DFT results

Calculations on orthorhombic La4Zn4SiGe3 (space group No. 44) with DFT-LDA (remark: doubtful: it includes the strain energy of another functional's geometry) yield a mixing energy relative to LaZnSi and LaZnGe in the P63/mmc structure of -0.204 meV per atom.